First-principles data

GeSi5 in C2/m was studied in revTPSS (remark: doubtful: it includes the strain energy of another functional's geometry), where its formation energy equals 0.00 eV/atom.
Zr3Ir2PdAl3 in P-62m was studied in BLYP, where its formation energy equals -0.97 eV/atom.
Within MS0, RbAgZnS2 in C2/c (remark: doubtful: it includes the strain energy of another functional's geometry) is found to have a formation energy of -0.73 eV/atom.
Within r²SCAN+rVV10, Zn2AgGa in P4/mmm (remark: doubtful: it includes the strain energy of another functional's geometry) is found to have a formation energy of 0.05 eV/atom.
Sc4CSe3 in Cmmm was studied in HSE06, where its formation energy equals -1.59 eV/atom.
CsRbCd2P2 in P-3m1 was studied in PET-OMat-S (machine-learned potential), where its formation energy equals -0.33 eV/atom.
BaSr3Li3AgAs4 in Cm was studied in MS1 (remark: doubtful: it includes the strain energy of another functional's geometry), where its formation energy equals -1.02 eV/atom.
Within r2SCAN, dipotassium diselenide in Immm is found to have a formation energy of -1.09 eV/atom.